Crystal & Symmetry & Case & Theory & Remark & Result \\
\hline
ordered Hf0.5Zr0.5O2 & No. 7 & W_Hf-N_O, ordered alloy, lowest-energy configuration for each charge state & r²SCAN & the supercell may bias an open shell's anisotropy; not checked against measurements & rate of change of formation energy with (001) in-plane biaxial tensile strain at charge 0 -40 meV/%; strain coefficient of the formation energy for uniaxial stress along [100], tension positive, charge state q = 0 -54 meV/% \\
orthorhombic Si2N2O & No. 36 & P_Si-C_N, most stable geometry for each charge state & DD-r2SCAN & the supercell may bias an open shell's anisotropy; not checked against measurements & sensitivity of the defect formation energy to biaxial tensile strain in the (001) plane, charge state +1, electron chemical potential at the VBM 67 meV/%; slope of defect formation energy vs. tensile strain, uniaxial stress along [100], charge +1, Fermi level at the valence band edge 57 meV/% \\
β-Ga2O3 & No. 12 & V_O-Ca_Ga, most stable geometry for each charge state & HSE06 & the supercell may bias an open shell's anisotropy; not checked against measurements & sensitivity of the defect formation energy to biaxial tensile strain in the (001) plane, charge state +2, electron chemical potential at the VBM -86 meV/%; slope of defect formation energy vs. tensile strain, uniaxial stress along [100], charge +2, Fermi level at the valence band edge 33 meV/% \\